DFT results

formula  space group  case  theory  remark  result
hexagonal Pd2Si  P-62m, no. 189  migration of the Ti interstitial  r²SCAN  not checked against measurements  migration energy along [001] 2.45 eV; Em (3D), upper bound 3.62 eV; formation energy of the highest transition state for Ti migration, referenced to bulk Ti 2.50 eV
cubic Sc2O3  Ia-3  Fe migration by the vacancy mechanism, path: the lowest for long-range travel, on Sc's site, paired with a vacancy of Sc, charge -3  r²SCAN  not checked against measurements  migration barrier 2.36 eV
Ta2AlC  P63/mmc  V migration by the vacancy mechanism, on Al's site, paired with a vacancy of Al  r²SCAN  not checked against measurements; activation energies built on it missed their lab check  barrier to migration parallel to the (001) plane 1.18 eV; highest saddle-point energy for solute jumps, relative to the most stable solute–vacancy pair 1.18 eV
wurtzite BeO  P63mc  Ca migration by the vacancy mechanism, path: the lowest for long-range travel within one plane, on Be's site, paired with a vacancy of Be, charge -2  HSE  not checked against measurements  migration barrier 2.20 eV